CrPd12Sn3 [P4/mmm], neutral Sn vacancy (site 2 of 2), 32-atom cell, from the pure elements
functional: r2SCAN
formation energy: 3.2 eV